r2SCAN+rVV10 gives phenol adsorbed on α-cristobalite SiO2(101) with 4.9 single silanols per nm² (coverage 0.61 per nm², intact) a shortest hydrogen bond (O-H···O, from the adsorbate's H to the acceptor) of 1.75 Å and a largest change in O-H bond length on adsorption of 0.019 Å.